First-principles data

[r2SCAN] Heusler NbRu2Al, at 1.5 GPa: density of states within about 0.2 eV of the Fermi level = 0.042 states/eV per atom
[PET-MAD-S 1.6 (machine-learned potential)] BaZn2PAs in P4mm (remark: without LO-TO splitting): highest zone-center phonon = 300 cm⁻¹
[PBEsol] hcp Fe in P63/mmc: density of states within about 0.2 eV of the Fermi level = 1.207 states/eV per atom, mean Fermi velocity = 3.713 10⁵ m/s, energy relative to the bcc structure = -7.78 meV/atom, shear modulus (Hill average) = 207.9 GPa, Young's modulus (Hill average) = 516.0 GPa; vs experiment: Fe (Im-3m): Young's modulus = 207 GPa (annealed); Fe (α bcc, Im-3m): shear modulus = 82 GPa
[PBE] Y2LuScO6 in P3m1, P3m1 ordered phase, 10% dissimilar pairs: energy relative to the P3m1 order with 20% unlike pairs = -1.528 meV/atom